DFT results

Formula & Space group & Method & Remark & Mixing enthalpy with respect to P2/m CdZnSiO₄ and P2/m MgZnSiO₄ [meV atom⁻¹] \\
\hline
MgCdZn₂Si₂O₈ & Pm & vdW-DF & doubtful: it includes the strain energy of another functional's geometry & 8.093 \\